- La₂SeSAt₂ (Cm, monoclinic): SCAN+rVV10 formation energy referenced to the R3̄m phases of LaSAt and LaSeAt 12.10 meV atom⁻¹